Simulation summary

At the PBE+U level, triclinic Ba3CaCr4O12 (#1) shows a net magnetization of 0.40 Bohr magnetons per atom. According to PBE, orthorhombic ZrSnHf2Si4O16 (#71) (-1.2% (001) biaxial strain) has a volume per atom of 10.2 Å3/atom. At the PBEsol level, delafossite PtCoO2 (pressure: 1.5 GPa) shows a ⟨v_F⟩ of 5.944 10⁵ m/s, a direction-averaged Drude plasma frequency of 4.556 eV, an ω_p (basal plane) of 5.577 eV, a bulk resistivity × MFP, directional mean of 19.79 10⁻¹⁶ Ω m² and a bulk resistivity × MFP, basal plane of 13.21 10⁻¹⁶ Ω m². At the LDA level, cubic Cd3HgS4 (#215) shows a ν_H of 0.374, a longitudinal sound velocity v_l (polycrystalline) of 3.953 km/s, an isotropic aggregate V_S of 1.773 km/s and a Debye temperature Θ_D from the average sound velocity of 205.1 K. According to GFN1-xTB (tight binding), tetragonal HfSi4C5 (#82) has a second-order elastic constant C33 of 261.0 GPa and a second-order elastic constant C44 of 115.8 GPa. According to PBE0@PBE, rhombohedral BiInGa2O6 (#146) (+1.2% shear, axes [1-100] and [0001]) has a calculated bandgap energy of 3.65 eV. According to revTPSS, rhombohedral TiBiFe2O6 (#146) has a density of states within about 0.2 eV of the Fermi energy of 0.693 states/eV per atom and a maximum local spin moment of 3.607 Bohr magnetons. At the PET-OMAD-S (machine-learned potential) level, orthorhombic TiTaC (#74) ((001) plane strained biaxially by +2.25%, remaining dimensions unchanged) shows a strain energy per atom of 15.66 meV per atom and a mean in-plane normal stress in the tension-positive convention of 7.991 GPa. At the PBEsol level, zinc-blende SiGe (F-43m) shows a volume per atom of 21.2 Å3/atom. According to PET-MAD-S 1.6 (machine-learned potential), cubic ScZn3B (#221) has a G_H of 7.21 GPa, a polycrystalline Young's modulus (Hill) of 21.07 GPa, a second-order elastic constant C11 of 98.50 GPa, a second-order elastic constant C12 of 87.83 GPa, a second-order elastic constant C44 of 8.81 GPa and a ν_H of 0.462. According to PBEsol, rhombohedral Sc3Al2N5 (#166) (-3% (0001) biaxial strain) has a volume per atom of 9.5 Å3/atom. At the PBE level, Ga7P4As2Sb (R3m) shows a unit-cell parameter a of 4.013 Å, a unit-cell edge length c of 68.94 Å, a theoretical density of 4.578 g cm⁻³, an average nearest-neighbor distance of 2.422 Å, a smallest first-neighbour distance of antimony of 2.571 Å and a largest Sb–ligand distance in the first coordination shell of 2.677 Å. At the PBE level, hexagonal niobium(III) nitride (#194) (constrained to the HfN lattice) shows a softest optical mode frequency at q = 0 (negative if unstable) of 108.6 1/cm. According to MS2, monoclinic SnGe2SiO8 (#12) (-1% (001) biaxial strain) has an electron band mass of 0.26 m_0. According to PBEsol, tetragonal zirconium titanate (#113) (remark: doubtful) has an electron band mass of 3.44 m_0. According to PBE, tetragonal lutetium orthotantalate (#119) has an orientationally averaged effective hole mass (harmonic average) of 2.562 m_0. At the PBEsol level, rhombohedral TaCuAl10 (#148) (-1% [0001] uniaxial strain) shows a unit-cell parameter a of 4.998 Å, a unit-cell edge length c of 26.08 Å, a theoretical density of 4.541 g cm⁻³, an average nearest-neighbor distance of 2.703 Å, a smallest first-neighbour distance of tantalum of 2.754 Å and a largest Ta–ligand distance in the first coordination shell of 2.886 Å. According to MACE-MPA-0 (machine-learned potential), rhombohedral BiAlSe3 (#161) (remark: without LO-TO splitting) has a highest-frequency Γ mode without LO–TO splitting of 239 1/cm. At the HSE06 level, a 2D slab of iron monosulfide (constrained to the FeSe lattice) (remark: doubtful: this k-mesh is coarse for a metal) shows an E_vac − E_F of 4.92 eV. According to PET-MAD-S 1.6+D3(BJ) (machine-learned potential), monoclinic Hf3ZrS6Se2 (#6) has a bulk modulus B_0 of 35 GPa. According to PET-OMAD-S (machine-learned potential), orthorhombic Ta3Nb5N8 (#44) has a volume per atom of 10.4 Å3/atom. At the PBEsol level, rhombohedral Cs4HfZrI12 (#166) (-2% (10-10) biaxial strain) shows a volume per atom of 41.5 Å3/atom. According to PET-OMat-S+D3(BJ) (machine-learned potential), trigonal MgB2Cl8 (#164) has a volume per atom of 24.5 Å3/atom. According to vdW-DF-cx, B-tantalum(V) oxide (#15) has an orientationally averaged effective hole mass (harmonic average) of 4.325 m_0.